Simulation summary

GW (G0W0@PBE) gives Sn₄SSeTe₂ in Pm, monoclinic (under biaxial strain of +1.6% in the (001) plane) a computed smallest direct gap of 1.185 eV.
SevenNet-l3i5 (machine-learned potential) gives yttrium scandium aluminum nitride (YScAl₂N₄) in Pmm2, orthorhombic (under biaxial strain of -1% in the (001) plane) a volume of 10.8 Å³ per atom.
PET-OMAD-S (machine-learned potential) predicts that In₂Tl₂IClBr₂ in P4mm, tetragonal (uniaxially strained by -3.6% along [110]) has a volume of 30.0 Å³ per atom.
PET-OMat-S (machine-learned potential) predicts that Zr₄CAs₄ in I4/mmm, tetragonal has a volume of 26.5 Å³ per atom.
MACE-MPA-0 (machine-learned potential) predicts that Ni₄As₃Bi in Pmm2, orthorhombic (uniaxially strained by -1.5% along [100]) has a volume of 15.7 Å³ per atom.
PBEsol predicts that rock-salt ZrN in Fm-3m (+1.5% biaxial strain in the (001) plane) has a density of states within about 0.2 eV of the Fermi level of 0.342 states/eV per atom and a mean Fermi velocity of 9.888 10⁵ m/s.
PBEsol gives SrHgCl3 in R3c a computed band gap of 0.00 eV.
PBE gives potassium sodium lithium selenide (KNaLi₂Se₂) in P4mm, tetragonal (under biaxial strain of +2% in the (001) plane) (remark: doubtful) a longest distance from Na to its first shell of neighbours of 3.878 Å.
PBE gives HfGeSi2O8 in Pmmm an electron effective mass of 0.45 electron masses.
r²SCAN+D3(BJ) gives W₂SSe₃ in P3m1, trigonal a lattice constant a of 3.263 Å, a lattice constant c of 12.91 Å, a density of 8.881 g/cm³, a mean distance to the nearest neighbour of 2.488 Å, a shortest distance from W to its first shell of neighbours of 2.419 Å and a longest distance from W to its first shell of neighbours of 2.529 Å.
PBE gives Hg2SeTe in P3m1 a formation energy of -0.15 eV per atom.
GW (G0W0@LDA) predicts that antifluorite potassium telluride (at p = 4 GPa) has a computed band gap of 4.00 eV.